amorphous Ga-Zn oxide (Ga:Zn = 1:5), Zn atom (bonded to 4 O at 1.90 to 2.01 Å), defect-free, quenched sample 4 by HSE06 on r2SCAN geometries (remark: such values missed their lab check; a learned potential made the glass; the sign means little, as η is near 1) → quadrupole coupling C_Q of ⁶⁷Zn -12.0 MHz
amorphous Ga-Zn oxide (Ga:Zn = 1:2), Zn atom (bonded to 5 O at 1.95 to 2.32 Å), defect-free, quenched sample 6 by r2SCAN (remark: such values missed their lab check; a learned potential made the glass) → quadrupole coupling C_Q of ⁶⁷Zn -22.5 MHz, field-gradient asymmetry η 0.57